Computed values

| Formula | Space group | Case | Theory | Remark | Result |
|---|---|---|---|---|---|
| Cs2KZrOBr5 | No. 107 | - | WC | - | average volume per atom 35 Å3/atom |
| Ti3TaAl4 | No. 12 | - | PET-OMAD-S (machine-learned potential) | - | average volume per atom 16 Å3/atom |
| BaPd2Al | Pmmn | - | WC | doubtful: it includes the strain energy of another functional's geometry | enthalpy of formation -0.8 eV/atom |
| FrInO2 | No. 122 | -1% axial strain in the [100] direction | r2SCAN | - | E(ε) − E(0) 0.425 meV/atom; σ_uniaxial (tensile > 0) -0.612 GPa |
| ordered Ga0.25Al0.25In0.5Sb0.25As0.75 | No. 25 | - | PBEsol | - | Voigt–Reuss–Hill shear modulus 29.84 GPa; Hill-averaged Young's modulus 76.28 GPa; Poisson's ratio (Voigt–Reuss–Hill average) 0.278; empirical Vickers hardness estimate 4.506 GPa; longitudinal wave speed c_L in a polycrystal 4.314 km s⁻¹; S-wave velocity of the polycrystalline material 2.392 km s⁻¹ |
| BaSr2Sb2 | No. 164 | - | PET-OMAD-S (machine-learned potential) | - | lowest zone-center optical phonon frequency (negative if imaginary) 70.10 cm^-1 |
| TaNiSi | F-43m | - | AM05 | - | lowest zone-center optical phonon frequency (negative if imaginary) 242.4 cm^-1 |
| Ta2Nb5 | No. 139 | - | r2SCAN | - | enthalpy of formation 0.0 eV/atom |
| ordered Cd0.4Zn0.6S0.2Te0.8 | No. 160 | - | PBEsol | - | average volume per atom 28 Å3/atom |
| LaInSi2 | No. 164 | -1.5% isotropic strain within the (11-20) plane | r2SCAN | - | lowest zone-center optical phonon frequency (negative if imaginary) 60.66 cm^-1 |
| ordered Zn0.5Cd0.5GeP1.5As0.5 | No. 1 | - | SG4 | doubtful: it includes the strain energy of another functional's geometry | enthalpy of formation -0.1 eV/atom |
| InGeTe2 | No. 166 | -1.5% isotropic strain within the (0001) plane | PBEsol | - | lowest zone-center optical phonon frequency (negative if imaginary) 74.27 cm^-1; phonon resistivity ρ_ph perpendicular to c at T = 300 K 34.53 micro-ohm cm; phonon contribution to the c-axis resistivity at 300 K 33.69 micro-ohm cm; electron-phonon coupling constant λ 0.765; electron mean free path at 300 K 4.878 nm |
| AgSO4 (silver(II) sulphate) | No. 82 | - | HSE06 | - | average volume per atom 14 Å3/atom |
| ordered In0.5Al0.5P0.5Sb0.5 | No. 25 | under 2 GPa | r2SCAN | - | largest Al–ligand distance in the first coordination shell 2.614 angstrom; dilatation ΔV/V -2.990 % |
| ordered RbCd0.5Zn0.5As | No. 187 | - | PET-MAD-S 1.6+D3(BJ) (machine-learned potential) | - | Voigt–Reuss–Hill shear modulus 20.77 GPa; Hill-averaged Young's modulus 51.07 GPa; elastic stiffness c11 91.50 GPa; elastic stiffness c12 28.43 GPa; elastic stiffness c13 17.33 GPa; elastic stiffness c33 27.50 GPa |
| TlSnI3 (thallium tin triiodide) | No. 148 | - | PBEsol | - | enthalpy of formation -0.7 eV/atom |
| Cu6InSb | No. 187 | - | PBEsol | - | compression modulus 124 GPa |
| RhAuAg4 | No. 47 | - | HSE06 | - | N(E) within ~0.2 eV of E_F 0.260 states/eV per atom; spin polarisation near the Fermi level -15.79 %; Voigt–Reuss–Hill shear modulus 32.91 GPa; Hill-averaged Young's modulus 89.78 GPa; largest local magnetic moment (spin contribution) 1.056 Bohr magnetons; Poisson's ratio (Voigt–Reuss–Hill average) 0.364 |
| Ru3Mo3N4 | No. 99 | - | PET-OMat-S (machine-learned potential) | - | enthalpy of formation 0.2 eV/atom |
| weberite-type Y3TaO7 | No. 20 | - | r2SCAN | without LO-TO splitting | ω_max(Γ) 893 cm^-1 |
| Zr2S | No. 194 | - | LDA | - | average volume per atom 19 Å3/atom |
| Ti3Mo2WGe2Si | Amm2 | - | r2SCAN | - | N(E) within ~0.4 eV of E_F 0.715 states/eV per atom; largest normal-mode wavenumber at the simulation cell's Brillouin-zone center 458.3 cm^-1; energy relative to the composition-weighted average of Ti3Mo3Ge2Si and Ti3W3Ge2Si in their P-62m forms -1.211 meV/atom |
| Cu3PTe4 | No. 215 | - | LDA | without LO-TO splitting | ω_max(Γ) 260 cm^-1 |
| ordered In0.25Ga0.25Al0.5N | No. 160 | -3.6% biaxial strain parallel to (0001), zero out-of-plane strain | PBEsol | - | E(ε) − E(0) 45.81 meV/atom; direction-averaged in-plane stress σ_ip (positive for tension) -18.02 GPa |